Computed values

Task: estimate the LDA result for a neutral vacant N site (Va_N) (site 1 of 3) in Zr6CN3 in #146 (30-site supercell).
Answer: density of states within about 0.4 eV of the Fermi level 0.586 states/eV per atom